At the r2SCAN level, an In atom (neighbours O at 2.07, 2.16, 2.20 and 2.59 Å; nearest metal Zn at 3.30 Å; 2.13 Å from the defect) with the most spin in its sphere at an O vacancy holding two H (charge +1; as H2; the missing O was bonded to 1 In, 1 Ga and 1 Zn; nearest metals In at 2.1 Å, Zn at 2.4 Å, Zn at 2.9 Å, Ga at 3.0 Å and Ga at 3.2 Å) in InGaZnO4 (amorphous, quench rate = 3 K/ps) (remark: a learned potential made the glass; it may ionize in a larger cell; this form is never the stable one in HSE06) shows a spin-up minus spin-down s-electron count in the atomic PAW sphere of 0.202 electrons, a p-projected spin density integrated over the atomic PAW sphere of 0.076 electrons and a d-orbital spin population in the atom's PAW sphere of 0.006 electrons.
At the PBEsol on r²SCAN geometries level, slip by 1/2[1-10] on the (111) plane in C1 Si1 (space group F-43m) (shuffle set, εxx = εyy = +2% with x and y in the slip plane) (remark: not checked against measurements) shows a γ_usf, relaxed parallel as well as perpendicular to the slip plane of 3432 mJ/m².
According to rev-vdW-DF2, self-adsorbed atomic Ru on Ru(10-15) (1.35 nm² surface supercell) has an eΦ at an adsorbate coverage of 17.7 per nm² of 4.84 eV and a layer-averaged Bader charge of the adsorbates at a surface density of 17.7 nm⁻² of -0.04 e.
At the harmonic transition-state theory on RPBE//rev-vdW-DF2 level, the reaction Ti(N(CH3)2)2Cl2* + Si* → Ti(N(CH3)2)2Cl* + SiCl* on Si-terminated C54-TiSi2(111) (remark: the surface itself rearranges; the barrier may be too low, as DFT didn't follow the whole path) shows a log₁₀(k1/s⁻¹), forward step, per site with θ = 1 for each adsorbed reactant, T = 200 °C of 6.5, a log₁₀(k1/s⁻¹), forward step, per site with θ = 1 for each adsorbed reactant, T = 300 °C of 7.6 and a log₁₀(k1/s⁻¹), forward step, per site with θ = 1 for each adsorbed reactant, T = 400 °C of 8.5.
According to r²SCAN+rVV10, the etch step (*Si)3Si(OH) + H2O(g) → (*Si)2Si(OH)2 + *SiH (H2O breaking the Si-Si back bond) on Si(111), with one H on each top Si atom (1.15 nm² cell) has a zero-point energy correction to the barrier relative to the adsorbed reactant of -0.12 eV, a ΔE_ZPE of the transition state vs. separated reactants of -0.03 eV, a ZPE(adsorbed reactant state) − ZPE(separated reactants) of 0.09 eV and a ΔE_ZPE for forming the product from the separated reactants of 0.03 eV.
At the PBEsol level, perovskite SrTiO3:Hf (5 Hf_Ti per 8 f.u.) (single SQS, relaxed to zero stress) (remark: not checked against measurements) shows an E − 0.375 E(perovskite SrTiO3) − 0.625 E(perovskite SrHfO3) of 62.3 meV per formula unit.
At the DD-PBE0 on HSE06 geometries level, Mo on Hf's site in monoclinic HfO2 (space group P21/c) (charge +1, spin 1/2, about C1 symmetry, nucleus: O with 1 Mo at 2.05 Å and 3 Hf at 2.18 to 2.29 Å, 2.05 Å from the atom with the most spin) shows an isotropic ¹⁷O hyperfine constant A_iso of 0.73 MHz, a uniaxial hyperfine constant b of the oxygen-17 nucleus (A∥ = a + 2b) of -3.74 MHz, an e²qQ/h for ¹⁷O of -2.70 MHz and an atomic spin population (Voronoi partitioning) of 0.018 electrons.
According to RPBE//r²SCAN+rVV10, the etch step *Mo + *I → MoI(g) (the Mo is an adatom, and takes I from the terrace) on Mo(110) whose terrace holds 0.9 I atoms per nm² (surface unit cell of 1.12 nm²) (remark: not checked against measurements) has an energy barrier of 0.25 eV and a reverse barrier from the adsorbed products of 0.08 eV.
At the CCSD(T)-corrected RPA+rSE//r²SCAN+rVV10 level, MoOCl4 adsorbate on non-crystalline SiO2 with an areal density of 4.1 OH groups per nm² (not dissociated, surface concentration 0.69E14 cm-2) (remark: not checked against measurements; one small patch, and a learned potential made the glass; the surface is metastable, as it has a lower form) shows an energy of adsorption, negative when adsorption is favorable of -0.92 eV.
According to PBEsol, an isolated Cu adatom on Cu(111) with 0.25 ML of Ge substituted into the surface layer (remark: the same calculation in r2SCAN+rVV10 missed its lab check on metal adatoms; the added element's arrangement is assumed) has a ΔE_ads from the free atom (negative = exothermic) of -2.866 eV.
At the HSE06 level, tetragonal (P42/nmc) Hf0.5Zr0.5O2 with S on 3.12% of the anion sites (zero stress, one Hf16Zr16O62S2 special quasirandom structure (SQS)) (remark: not checked against measurements; the tetragonal cell is distorted, and is tetragonal only on average; the cell is held, and may deform if free) shows a mean optical dielectric constant of 4.67.
According to HSE06, interstitial O in monoclinic ZrO2 (space group P21/c) (charge +1, spin 1/2, about C1 symmetry, nucleus: O with 1 O at 1.36 Å and 3 Zr at 2.19 to 2.79 Å, part of the defect and with the most spin) (remark: this charge is never the stable one; the sign means little, as η is near 1) has an e²qQ/h for ¹⁷O of 14.6 MHz and an EFG asymmetry parameter η of 0.92.
At the r²SCAN+rVV10//rev-vdW-DF2 level, the surface step SiCl3OC(CH3)(CHC(CH3)(O))* → SiCl2OC(CH3)(CHC(CH3)(O))* + Cl* on the Si-terminated NiSi2(111) surface (remark: the same calculation in rev-vdW-DF2 missed its lab check; a lower, chelated state may have been missed) shows an energy barrier for the surface reaction from the adsorbed initial state of 1.09 eV.
According to RPBE on rescaled PBEsol geometries, an unsupported nanowire of diameter 1.05 nm with its axis along [0001], made of Co (space group P63/mmc) (periodic cell containing 33 atoms) (remark: this method missed its lab check on elements' work functions) has a work function of 4.20 eV.